| formula | symmetry | case | method | result |
|---|---|---|---|---|
| W₂TiMoSe₈ | Pmm2, orthorhombic | Br_Se (next to 1 Mo and 2 W), 1 in 16 | GFN1-xTB (tight binding) | electronic DOS in a window of about ±0.4 eV centered on the Fermi energy 0.399 states/eV per atom |
| yttrium zirconate (Y₂Zr₂O₇) | C2/m, monoclinic | - | MACE-MPA-0 (machine-learned potential) | average volume per atom 17 A^3/atom |